Simulation summary

Within r²SCAN, HfIr4Sn6 in I-42m, No. 121 is found to have a mean Hf Bader volume of 16.9 Å3, a mean Ir Bader volume of 23.1 Å3 and a mean Sn Bader volume of 20.4 Å3.